Simulation summary

According to rev-vdW-DF2, ZrSn2SSe5 (P3m1) has an electron effective mass of 0.42 m₀.
According to DFT (LDA), Ba2Al2O5 (Immm) has an electron effective mass of 0.49 m₀.
According to hybrid DFT (HSE06), La2TaNbO8 (C2) (-0.8% biaxial strain in the (100) plane) (remark: doubtful) has an electron effective mass of 1.15 m₀.
According to DFT-PBEsol, W3MoO12 (I4mm) (at 3 GPa) (remark: doubtful) has an electron effective mass of 0.23 m₀.
At the DFT (r2SCAN) level, Rb2CaMgSb2 (P-4m2) (+1% uniaxial strain along [001]) shows an electron effective mass of 0.19 m₀.
At the r2SCAN+D4 level, CsAgZnSe$_{2}$ (No. 67) (in the unit cell of CsAuZnSe$_{2}$) shows an electron effective mass of 0.29 m₀.
According to HSE06+D3(BJ), C$_{12}$H$_{4}$I$_{4}$Se$_{2}$S$_{4}$ (No. 2) (remark: doubtful: the gap is so narrow that the bands may be inverted) has an electron effective mass of 0.70 m₀.
In experiments on unstrained CdIn2S4 (Fd-3m), the electron mass is 0.3 m_e (density-of-states, Seebeck effect). According to r2SCAN+D3(BJ), CdIn$_{2}$S$_{4}$ (cadmium indium sulfide) (No. 166) (in the unit cell of CdBi$_{2}$S$_{4}$) has an electron effective mass of 0.38 m₀.
According to hybrid DFT (HSE06), MgCu$_{2}$SnS$_{4}$ (No. 111) (remark: doubtful) has an electron effective mass of 0.29 m₀.
At the DFT-PBEsol level, Cd$_{3}$Zn$_{3}$SeTe$_{5}$ (No. 156) (remark: doubtful: the gap is so narrow that the bands may be inverted) shows an electron effective mass of 0.07 m₀.
At the TASK level, NaNCO (No. 160) (biaxially strained by +1.2% in the (0001) plane) shows an electron effective mass of 0.66 m₀.
According to r2SCAN+rVV10, Li$_{2}$ReCl$_{6}$ (No. 162) (remark: not the ground state; doubtful) has an electron effective mass of 3.07 m₀.